the reaction Rh(C2H4)2(Cp)* → Rh(cyclo[CCHCHCHCH])(C2H4)2* + H* on Rh(111) precovered with 12.7 H per nm², 1.57 nm² cell / optB88-vdW//rev-vdW-DF2 (remark: the same calculation in rev-vdW-DF2 missed its lab check on clean surfaces' barriers) / activation barrier from the adsorbed reactant: 0.39 eV / energy of the transition state less that on the clean surface, both relative to the gas: 0.07 eV
Ru(cyclo-CCHCHCHCH)* → Ru* + cyclo-CCHCHCHCH* on Ru(10-11) / r²SCAN+rVV10//rev-vdW-DF2 (remark: the same calculation in rev-vdW-DF2 missed its lab check) / activation barrier from the adsorbed reactant: 0.74 eV